Computed values

- Al3Lu (Pm-3m), Lu on Al's site: PBEsol + dilute-defect thermodynamics (remark: not checked against measurements) effective formation energy at low temperature (stoichiometric crystal) 2.12 eV
- tetragonal Mo$_{5}$Si$_{3}$ (I4/mcm), Mo-on-Si antisite ($\mathrm{Mo_{Si}}$), the 8h Si site: PBEsol + dilute-defect thermodynamics (remark: not checked against measurements) effective formation energy at low temperature (stoichiometric crystal) 1.22 eV
- tetragonal Al$_{4}$Ca (I4/mmm), Al self-interstitial ($\mathrm{Al_{i}}$): RPBE + dilute-defect thermodynamics (remark: not checked against measurements) effective formation energy at low temperature (stoichiometric crystal) 1.78 eV
- Al3Ti (I4/mmm), Al vacancy, the 4d Al site, D022 structure: PBEsol + dilute-defect thermodynamics (remark: not checked against measurements) effective formation energy at low temperature (stoichiometric crystal) 2.59 eV
- cubic OsAl (Pm$\bar{3}$m), missing Al atom ($\mathrm{v_{Al}}$): RPBE + dilute-defect thermodynamics (remark: not checked against measurements) effective formation energy at low temperature (stoichiometric crystal) 3.19 eV
- trigonal Pd$_{2}$Al$_{3}$ (P$\bar{3}$m1), Pd-on-Al antisite ($\mathrm{Pd_{Al}}$), aluminum site, Wyckoff 1a: r2SCAN + dilute-defect thermodynamics (remark: not checked against measurements) effective formation energy at low temperature (stoichiometric crystal) 2.84 eV
- tetragonal Zr$_{2}$Si (I4/mcm), Zr-on-Si antisite ($\mathrm{Zr_{Si}}$): PBEsol + dilute-defect thermodynamics (remark: not checked against measurements) effective formation energy at low temperature (stoichiometric crystal) 3.08 eV
- hexagonal Pd$_{2}$Si (P$\bar{6}$2m), Si-on-Pd antisite ($\mathrm{Si_{Pd}}$), 3f Wyckoff site of Pd: RPBE + dilute-defect thermodynamics (remark: not checked against measurements; the crystal distorts easily, so it may depend on the cell; may depend on the cell's size) effective formation energy at low temperature (stoichiometric crystal) 2.16 eV
- orthorhombic Ni$_{2}$Si (Pnma), Ni-on-Si antisite ($\mathrm{Ni_{Si}}$): PBEsol + dilute-defect thermodynamics (remark: not checked against measurements) effective formation energy at low temperature (stoichiometric crystal) 0.93 eV
- IrAl (Pm-3m), Ir on Al's site: PBEsol + dilute-defect thermodynamics (remark: not checked against measurements; defects are too plentiful for the dilute model) effective formation energy at low temperature (stoichiometric crystal) 2.60 eV
- cubic Mo$_{3}$Al (Pm$\bar{3}$n), missing Al atom ($\mathrm{v_{Al}}$): RPBE + dilute-defect thermodynamics (remark: not checked against measurements) effective formation energy at low temperature (stoichiometric crystal) 2.97 eV
- orthorhombic RhSi (Pnma), Rh-on-Si antisite ($\mathrm{Rh_{Si}}$): RPBE + dilute-defect thermodynamics (remark: not checked against measurements) effective formation energy at low temperature (stoichiometric crystal) 3.06 eV